First-principles data

## NbMoS4, sheet, +4% biaxial strain in its plane
r²SCAN+rVV10 results
computed electronic band gap: 0.00 eV

## V<sub>2</sub>GaC [P6<sub>3</sub>/mmc, no. 194], +1.2% isotropic strain within the (10-10) plane
DFT-PBEsol results
computed electronic band gap: 0.00 eV

## KMg<sub>4</sub>PAs<sub>2</sub> [P4/mmm, no. 123]
GW (G0W0 from r²SCAN) results
computed electronic band gap: 2.15 eV

## C<sub>2</sub>H<sub>4</sub>S<sub>2</sub> [Pna2<sub>1</sub>, no. 33], P = 1.5 GPa
HISS results
computed electronic band gap: 3.44 eV

## KTlCl<sub>4</sub> [I4<sub>1</sub>/a, no. 88]
evGW@r²SCAN results
computed electronic band gap: 6.08 eV

## In<sub>3</sub>GaAl<sub>2</sub>As<sub>6</sub> [Cm, no. 8], +1.2% isotropic strain within the (001) plane
DFT-HSE06 results
computed electronic band gap: 1.11 eV

## AgIn<sub>5</sub> [I4/mcm, no. 140]
HSE12 results
computed electronic band gap: 0.00 eV

## Pb<sub>3</sub>Nb<sub>2</sub>ZrO<sub>9</sub> [P-3m1, no. 164]
DFT-PBEsol results
computed electronic band gap: 0.00 eV

## NiRhF6 [P312]
HSEsol results
computed electronic band gap: 1.77 eV

## CuZnHgBSe<sub>4</sub> [I-4, no. 82], [100] axis strained uniaxially by -0.5%
DFT-HSE06 results
computed electronic band gap: 1.33 eV

## Sr2V3O8 [C2/m]
DFT-HSE06 results
computed electronic band gap: 2.64 eV

## GeSe2 [Pbcn]
DFT-HSE06 results
computed electronic band gap: 0.00 eV
expt.: GeSe2 (amorphous, glass): optical gap 2.24 eV (approximate)